Q: What does GGA-PBEsol give for SiGe4C (P3m1) (at 1.5 GPa)?
A: The lowest zone-center optical phonon frequency (negative if imaginary) is 60.67 cm^-1.

Task: estimate the rVV10 result for Zn6Te5S (Cm) (under biaxial strain of +2% in the (001) plane).
Answer: lowest zone-center optical phonon frequency (negative if imaginary) 28.74 cm^-1

Q: What does r2SCAN+D3(BJ) give for Cu2SnCl6 (R3) ((0001) in-plane biaxial strain of +3%, no out-of-plane cell relaxation)?
A: The lowest zone-center optical phonon frequency (negative if imaginary) is 60.63 cm^-1.

Task: estimate the r²SCAN result for Ba4RhAsBrCl (P2/m) (+2% uniaxial strain along [010], other dimensions held).
Answer: lowest zone-center optical phonon frequency (negative if imaginary) 21.96 cm^-1

Q: What does r²SCAN give for BaSrLaTaO6 (Cm)?
A: The lowest zone-center optical phonon frequency (negative if imaginary) is 23.55 cm^-1.

Task: estimate the PET-MAD-S 1.6 (machine-learned potential) result for Cs2Sn2BrCl5 (Cm).
Answer: lowest zone-center optical phonon frequency (negative if imaginary) -62.90 cm^-1

Task: estimate the r²SCAN result for AlCu (P6/mmm) (ε_[1-100] = -1.2%, uniaxial).
Answer: lowest zone-center optical phonon frequency (negative if imaginary) 77.61 cm^-1

Task: estimate the PET-MAD-S 1.6 (machine-learned potential) result for TiRh5 (Cmmm) (ε_[001] = -2%, uniaxial).
Answer: lowest zone-center optical phonon frequency (negative if imaginary) 121.5 cm^-1